DFT results

[scalar-relativistic r²SCAN] isolated neutral Ne–Ba atom pair, lowest electronic state found, head-on collision, vs. center-of-mass energy (remark: not checked against measurements): classical turning point at 1000 eV = 0.510 Å
[scalar-relativistic ωB97M-V] isolated neutral Co–Hg atom pair, lowest electronic state found, head-on collision, vs. center-of-mass energy (remark: not checked against measurements): classical turning point at 1 eV = 2.173 Å, classical turning point at 3 eV = 1.953 Å, classical turning point at 10 eV = 1.685 Å, classical turning point at 30 eV = 1.423 Å, classical turning point at 100 eV = 1.131 Å, classical turning point at 300 eV = 0.884 Å